Calculated properties

Compound & Symmetry & Case & Theory & Remark & Result \\
\hline
KScSe2 & R-3m & - & the study of doping limits (r²SCAN, against HSE06's band edges) & - & p-type Fermi level limit above Ev -0.51 eV; n-type dopability limit below the conduction-band minimum (CBM) -0.817 eV \\
LiIr3 & Imm2 & (010) surface & RPA, on RPBE's structures & - & E_ads^RPA(CO) -2.24 eV \\
PtB & R-3m & dilute Sn solute & DFT (r2SCAN) & - & ΔH_sol(Sn on B site) 2.21 eV; solution energy of Sn on the B site at saturation 2.99 eV; misfit volume of substitutional tin on the boron sublattice 15.7 Å3; binding energy E_bind of the Sn–vacancy pair (Sn on the B sublattice) 0.76 eV \\
Ge4Ni6Sr & P-6m2 & - & DFT (r2SCAN) & - & V/N 13.9 A^3/atom \\
Ge3S2Te & P3m1 & - & rev-vdW-DF2 & - & mass density 4.99 g/cm^3; E_compound − E_competing phases 54 meV/atom \\
SrMg5 & P63/mmc & - & DFT (r2SCAN) & - & mass density 2.07 g/cm^3; E_compound − E_competing phases 30 meV/atom; cohesive energy Ec 1.77 eV/atom; total density of states (TDOS) at EF 0.45 per eV per atom \\
Ca3PbTe4 & Cmmm & - & r²SCAN+rVV10 & - & total magnetic moment per atom 0.00 μ_B/atom \\
Zr2NbB6 & P6/mmm & dilute Cu solute & DFT (r2SCAN) & - & copper heat of solution 1.08 eV; copper solution energy E_sol at saturation 1.08 eV; volume change per Cu solute atom 8.1 Å3; enthalpy of solution at saturation relative to that from the pure element 0.00 eV \\
HgIn4SeTe2 & Cm & - & r²SCAN+rVV10 & - & shear modulus 10 GPa; modulus of elasticity in tension 26 GPa \\
CuO48Si23 & C2 & - & r²SCAN0 & - & theoretical energy gap 3.29 eV \\
CsGdHgTe3 & Cmcm & (100) surface, against: InP & r²SCAN+rVV10 & a learned potential puts a cut that couldn't be used 0.06 J/m² lower & IE (semilocal DFT) 3.76 eV; E_vac − E_CBM (semilocal DFT) 2.42 eV \\
CdHg3Te4 & P-43m & - & r²SCANh & - & total magnetic moment per atom 0.00 μ_B/atom \\